Task: estimate the PET-OMAD-S (machine-learned potential) result for As1 In7 Sb6 (I-4m2).
Answer: isotropic shear modulus μ (Hill approximation) 20.63 GPa, Young's modulus (Voigt–Reuss–Hill average) 53.61 GPa, single-crystal elastic constant C11 75.68 GPa, single-crystal elastic constant C12 20.17 GPa, single-crystal elastic constant C13 36.53 GPa and single-crystal elastic constant C33 63.52 GPa

Q: What does EAM (force field) give for Ag1 Mo1 (Pm-3m)?
A: The isotropic shear modulus μ (Hill approximation) is 78.68 GPa, the Young's modulus (Voigt–Reuss–Hill average) is 210.7 GPa, the relative total energy (Pmma phase taken as zero) is 71.42 meV/atom, the Poisson's ratio from the Hill-averaged bulk and shear moduli is 0.339, the polycrystalline longitudinal elastic wave velocity v<sub>l</sub> is 5.602 km/s and the speed of sound (shear waves, polycrystal) is 2.764 km/s.